Simulation summary

Formula; Symmetry; Functional; ε1 at 633 nm; Imaginary relative permittivity (2nk) at 633 nm
Y4Pt3Cu; Pmm2, No. 25; DFT-r2SCAN; -2.0; 9.8
SrCo3Si2; P6/mmm, No. 191; DFT-r2SCAN; -2.5; 13
Mg3IrPt2; Cmmm, No. 65; DFT-r2SCAN; -13; 19
famatinite-type Cu3AsSe4; -; DFT-r2SCAN; 7.5; 8.1
La6MgIn5; Cmmm, No. 65; DFT-r2SCAN; -1.2; 21
CaRh2Al9; P6/mmm; DFT-r2SCAN; 16; 32
Sr3Ga4Sn2; C2/m; DFT-r2SCAN; 12; 24
PtAlSn; F-43m; DFT-r2SCAN; -2.9; 4.6
Sc4AsSe2; Cmcm, No. 63; DFT-r2SCAN; 0.41; 11
Nb12RhAu3; Pmmm; DFT-r2SCAN; -7.0; 33
Ni5Zn; P-62m; DFT-r2SCAN; -13; 18
LiV2O4; R-3m, No. 166; r2SCAN+U; 1.7; 0.88
Sc2Ni4ZnGa3; P-4m2, No. 115; DFT-r2SCAN; -3.5; 14
Ca2Mg2Zn; R-3m; DFT-r2SCAN; -11; 9.2
CaYPd2Si4; Amm2, No. 38; DFT-r2SCAN; 0.77; 12
LaCu3Ge; Cmcm, No. 63; DFT-r2SCAN; -8.2; 13
CaRhPdAl5; Imm2, No. 44; DFT-r2SCAN; -7.2; 15
Pd5Pt4Ge4; I4/m, No. 87; DFT-r2SCAN; -2.9; 19
LaPd2Au; R-3m; DFT-r2SCAN; 1.6; 12
Po; Pm-3m; r2SCAN+rVV10; -30; 1.7
Hf2Zn; I4/mcm, No. 140; DFT-r2SCAN; -1.9; 22
ScHf2Sn; Cmcm, No. 63; DFT-r2SCAN; 1.6; 22
Mg2Hg; Pnma, No. 62; DFT-r2SCAN; -24; 25
Sr3LaY3Te8; R-3m, No. 166; r2SCAN+rVV10; 6.0; 1.0
InSe2; Cmcm, No. 63; DFT-r2SCAN; 8.9; 5.1
RuPt; P4/nmm, No. 129; DFT-r2SCAN; -36; 37
LaPd4Ga6; P-6m2, No. 187; DFT-r2SCAN; -12; 16
full-Heusler Co2FeAl; -; DFT-r2SCAN; 23; 40
Pd3Au2In2; C2/m, No. 12; DFT-r2SCAN; -7.4; 11
Zr3Cu4Sn6; I4/mmm, No. 139; DFT-r2SCAN; 1.6; 26
Mg5Au4Ge; P4/mmm, No. 123; DFT-r2SCAN; -28; 11
LaRh6Ga12; R-3m, No. 166; DFT-r2SCAN; 2.4; 18